Relaxed structures from a DFT study of Si on In's site next to interstitial H in InGaAs2 (P-4m2); In and Ga in alternate (001) planes (the real alloy is mostly random)

They can include metastable forms, forms that only their symmetry keeps from distorting, and reference structures, such as a clean host or a free molecule. Many lattices were held, and may come from another functional. Learned potentials proposed many of the starting structures, and made any amorphous part.

A supercell with the defect (108 As, 54 Ga, 1 H, 53 In and 1 Si atoms), relaxed in r2SCAN:
217
Lattice="12.459 -12.459 0 12.459 12.459 0 0 0 17.7673" pbc="T T T"
In 12.459 -12.45 0.013
In 8.306 -8.288 0.024
In 12.458 -8.303 0.005
In 16.613 -8.3 0.014
In 16.591 -4.143 0.006
In 4.154 0.008 0.007
In 12.458 0.008 0.007
In 16.612 0.009 0.013
In 20.765 0.005 0.008
In 8.306 4.118 0.012
In 12.458 4.159 0.014
In 16.613 4.156 0.005
In 8.306 8.299 0.011
In 12.48 8.316 0.006
In 4.168 -4.125 0.053
In 12.443 -4.125 0.053
In 8.306 -0.13 0.069
As 8.306 -2.408 1.38
As 12.46 -10.373 1.619
As 12.466 -6.226 1.617
As 16.612 -6.219 1.616
As 8.306 -6.138 1.568
As 16.606 -2.069 1.617
As 20.765 -2.075 1.614
As 4.168 -2.05 1.636
As 12.444 -2.05 1.636
As 8.306 2.025 1.602
As 4.157 2.083 1.619
As 12.455 2.083 1.618
As 16.611 2.086 1.619
As 20.765 2.08 1.619
As 8.306 6.212 1.61
As 12.459 6.24 1.616
As 16.604 6.233 1.617
As 12.465 10.39 1.617
Ga 6.328 -2.111 2.873
Ga 10.284 -2.111 2.873
Ga 10.381 -10.376 2.968
Ga 6.216 -6.172 2.968
Ga 10.396 -6.172 2.968
Ga 14.541 -6.224 2.974
Ga 2.082 -2.068 2.973
Ga 14.53 -2.068 2.973
Ga 18.687 -2.074 2.968
Ga 2.08 2.082 2.969
Ga 6.241 2.062 2.967
Ga 10.371 2.062 2.967
Ga 14.531 2.082 2.969
Ga 18.69 2.082 2.968
Ga 6.232 6.226 2.968
Ga 10.38 6.226 2.969
Ga 14.53 6.235 2.974
Ga 10.384 10.385 2.968
As 10.363 -8.276 4.297
As 14.534 -8.3 4.325
As 18.69 -4.151 4.322
As 6.226 -4.122 4.328
As 10.386 -4.122 4.328
As 14.536 -4.145 4.326
As 2.079 0.008 4.326
As 6.257 -0.038 4.278
As 10.355 -0.038 4.278
As 14.533 0.008 4.326
As 18.684 0.007 4.325
As 22.845 0.007 4.325
As 6.231 4.146 4.319
As 10.381 4.146 4.319
As 14.537 4.159 4.325
As 18.707 4.183 4.297
As 10.381 8.307 4.322
As 14.535 8.314 4.326
In 12.462 -12.448 5.936
In 8.306 -8.289 5.93
In 12.444 -8.286 5.915
In 4.151 -4.137 5.935
In 8.306 -4.149 5.93
In 12.461 -4.137 5.935
In 16.613 -4.144 5.932
In 20.765 -4.144 5.932
In 4.182 -0.01 5.899
In 8.306 0.007 5.914
In 12.43 -0.01 5.899
In 16.609 0.011 5.936
In 20.765 0.009 5.93
In 4.155 4.157 5.931
In 8.306 4.159 5.93
In 12.457 4.157 5.931
In 16.627 4.173 5.915
In 12.458 8.315 5.932
As 12.457 -10.364 7.532
As 8.306 -6.219 7.542
As 12.456 -6.219 7.536
As 16.611 -6.223 7.538
As 4.156 -2.062 7.539
As 8.306 -2.066 7.533
As 12.456 -2.062 7.539
As 16.611 -2.067 7.54
As 20.765 -2.067 7.539
As 4.161 2.068 7.522
As 8.306 2.078 7.534
As 12.452 2.068 7.522
As 16.614 2.095 7.532
As 20.765 2.088 7.535
As 8.306 6.237 7.538
As 12.46 6.236 7.538
As 16.615 6.24 7.536
As 12.46 10.392 7.54
Ga 10.383 -10.376 8.892
Ga 6.229 -6.224 8.895
Ga 10.383 -6.224 8.895
Ga 14.533 -6.228 8.891
Ga 18.688 -6.226 8.892
Ga 2.079 -2.07 8.893
Ga 6.234 -2.072 8.89
Ga 10.378 -2.072 8.89
Ga 14.533 -2.07 8.893
Ga 18.688 -2.071 8.893
Ga 22.842 -2.071 8.893
Ga 2.083 2.076 8.884
Ga 6.229 2.077 8.887
Ga 10.383 2.077 8.887
Ga 14.529 2.076 8.884
Ga 18.688 2.083 8.892
Ga 10.383 6.233 8.892
Ga 14.538 6.231 8.891
As 14.536 -8.305 10.245
As 6.23 -4.145 10.249
As 10.382 -4.145 10.249
As 14.53 -4.147 10.247
As 18.687 -4.147 10.247
As 6.229 0.004 10.248
As 10.383 0.004 10.248
As 18.687 0.007 10.248
As 22.843 0.007 10.248
As 6.228 4.156 10.244
As 10.384 4.156 10.244
As 14.535 4.154 10.245
As 10.384 8.312 10.247
As 14.541 8.312 10.247
As 10.381 -8.299 10.25
As 2.084 0.003 10.253
As 14.529 0.003 10.253
As 18.69 4.16 10.25
In 12.462 -12.451 11.857
In 8.306 -8.29 11.863
In 12.458 -8.295 11.857
In 16.612 -8.3 11.856
In 4.156 -4.145 11.86
In 8.306 -4.147 11.857
In 12.456 -4.145 11.86
In 16.609 -4.145 11.854
In 20.765 -4.141 11.855
In 4.162 -0.002 11.869
In 8.306 0.02 11.853
In 12.45 -0.002 11.869
In 16.609 0.008 11.857
In 20.765 0.014 11.857
In 8.306 4.166 11.851
In 12.459 4.159 11.856
In 16.613 4.164 11.857
In 12.462 8.314 11.854
As 12.46 -10.373 13.462
As 8.306 -6.213 13.472
As 12.454 -6.218 13.468
As 16.61 -6.221 13.464
As 4.177 -2.081 13.49
As 8.306 -2.061 13.458
As 12.435 -2.081 13.49
As 16.604 -2.07 13.464
As 20.765 -2.065 13.463
As 4.157 2.083 13.465
As 8.306 2.093 13.461
As 12.455 2.083 13.465
As 16.611 2.086 13.462
As 20.765 2.089 13.465
As 8.306 6.241 13.462
As 12.461 6.238 13.464
As 16.617 6.241 13.468
As 12.467 10.389 13.464
Ga 10.385 -10.375 14.818
Ga 14.537 -10.378 14.815
Ga 6.233 -6.211 14.834
Ga 10.379 -6.211 14.834
Ga 14.531 -6.227 14.814
Ga 18.688 -6.222 14.817
Ga 2.086 -2.072 14.821
Ga 14.526 -2.072 14.821
Ga 18.685 -2.072 14.816
Ga 6.262 -2.022 14.844
Ga 10.35 -2.022 14.844
Ga 6.234 2.091 14.819
Ga 10.378 2.091 14.819
Ga 14.534 2.081 14.815
Ga 18.686 2.084 14.818
Ga 10.383 6.237 14.817
Ga 14.54 6.231 14.814
Ga 10.386 10.387 14.816
As 10.38 -8.301 16.175
As 14.538 -8.301 16.171
As 14.497 -4.15 16.173
As 6.291 -4.122 16.229
As 10.321 -4.122 16.229
As 18.679 -4.146 16.174
As 2.076 0.007 16.171
As 6.25 0.035 16.194
As 10.362 0.035 16.194
As 14.536 0.007 16.171
As 18.687 0.006 16.17
As 22.843 0.006 16.17
As 6.23 4.164 16.173
As 10.382 4.164 16.173
As 14.533 4.158 16.171
As 18.691 4.158 16.175
As 10.392 8.313 16.174
As 14.573 8.308 16.173
H 8.306 -5.985 16.541
Si 8.306 -4.712 17.376
